When the band of the antisymmetric Si-O stretch of O bonded to two Si (one mode per cell) at the reacting site after the step O-H* + Si(nPr)Cl3 → O-SiCl3* + C3H8 on α-cristobalite SiO2(101) with 4.9 single silanols per nm² (1.6 nm² cell) is calculated with DFT-PBEsol (remark: not checked against measurements; the product may have lower forms; rough, from few k-points), the in-plane IR intensity per cell (x + y) is 14 km/mol.

When the band of the Si-H stretch of SiH bonded to Ge and two Si (one mode per cell) at the reacting site before the step Br* + H* → HBr(g) (at two bonded surface atoms (Ge-Br and Ge-H)) on Si(110) slab with H atoms on the remaining surface sites (1.3 nm² supercell) is calculated with rev-vdW-DF2 (remark: not checked against measurements), the out-of-plane IR intensity per cell is 5.2 km/mol.